* isolated slab with 8 metal-atom layers built from bulk P42/nmc ZrO₂ in the (100) orientation, both surfaces with 2 × (2 F in place of one O) per 37 Å² cell each, indexed to a 3.6 Å × 3.6 Å × 5.2 Å cell: one-shot HSE06 on r²SCAN+rVV10 orbitals and geometries (remark: not checked against measurements; the k-mesh can miss a band edge) electron affinity measured from the bulk EC to the mean of the two surface vacuum levels 4.76 eV
* slab model of the orthorhombic Pca21 Hf₀.₅Zr₀.₅O₂ (111) surface (free-standing, 5 cation layers), c as the polar axis, Hf layers alternating with Zr layers, each surface carrying 1 adsorbed H₂O per 45 Å²: r²SCAN+rVV10 (remark: not checked against measurements; sensitive to the arrangement of H; the k-mesh can miss a band edge) electron affinity χ of the positively poled surface, referenced to the bulk conduction band minimum 1.86 eV, electron affinity of the P− face measured from the bulk EC 3.60 eV
* a free-standing (010) film of 6 cation layers cut from polar orthorhombic (Pca21) HfO2, polar axis c, 1×2 cell, bare: one-shot HSE06 on r²SCAN+rVV10 orbitals and geometries (remark: not checked against measurements; the k-mesh can miss a band edge) electron affinity measured from the bulk EC to the mean of the two surface vacuum levels 2.34 eV